An O atom (bonded to 3 In and 1 Ga at 2.11 to 2.25 Å) in InGaZnO₄ with an amorphous structure (defect-free quenched configuration #3) was studied in HSE06 on r2SCAN geometries (remark: such values missed their lab check; a learned potential made the glass), where its C_Q(¹⁷O) equals -2.43 MHz.